Simulation summary

Calculations on Si on B's site next to a vacancy of B in h-BN (P63/mmc) (at the measured lattice, charge -3, spin 1/2, about C1 symmetry, nucleus: B with 3 N at 1.42 to 1.47 Å, 3.23 Å from the atom with the most spin) with HSE06 hybrid DFT (remark: in a test radical the isotropic part was over 25% off the all-electron value) yield a principal ¹¹B hyperfine coupling constant of smallest magnitude of 1.24 MHz, a boron-11 HFC principal value (second largest in magnitude) of -1.81 MHz, a principal ¹¹B hyperfine coupling constant with the largest absolute value of -1.85 MHz and a core polarisation term of the ¹¹B isotropic HFCC of 0.48 MHz.